DFT results

According to r²SCAN+rVV10, the band of the rock of CH3 bonded to Si (the 3rd highest in wavenumber of 3 such; one mode per cell) at the reacting site after the step SiMe3(NMe2) → SiMe3* + NMe2* on Al2O3(0001) (α phase, bare surface) (lateral cell size 1.4 nm²) (remark: such values missed their lab check in r2SCAN+rVV10; other bonds also changed, which the equation doesn't show; the product may have lower forms) has a harm. freq. of 730 cm-1 and an ω_harm (D in place of H) of 545 cm-1.
According to DFT-r2SCAN, a Zn atom (bonded to 5 O; 2.71 Å from the defect) at interstitial H (charge +1; as a hydroxyl; nearest metals Zn at 2.5 Å, Zn at 2.5 Å, Zn at 2.7 Å, Zn at 2.7 Å and In at 2.8 Å) in amorphous In-Zn oxide (In:Zn = 1:2) (remark: such values missed their lab check; a learned potential made the glass) has a ⁶⁷Zn C_Q of 24.3 MHz and an EFG asymmetry parameter η of 0.64.
At the DFT-PBEsol level, the band of the symmetric C-H stretch of CH3 bonded to C (the higher in wavenumber of 2 such; one mode per cell) at the reacting site before the step ZnEt* → Zn* + Et* (earlier: ZnEt2 dissociates at its bond to Et) on uncovered (111) face of iridium (lateral cell size 1.0 nm²) (remark: not checked against measurements) shows a surface-normal component of the infrared intensity per cell of 8.1 km/mol.
At the DFT-HSE06 level, a complex of sulfur on the oxygen site and lithium on the gallium site (S_O–Li_Ga) in monoclinic gallium sesquioxide (charge +1, spin 1/2, on the Ga site with 4 O at a mean 1.84 Å and the O site with 3 Ga at a mean 1.91 Å, about C1 symmetry, nucleus: O with 3 Ga at 1.84 to 1.97 Å, 2.78 Å from the atom with the most spin) (remark: this charge is never the stable one) shows an integrated p spin density inside the atomic PAW sphere of 0.062 electrons.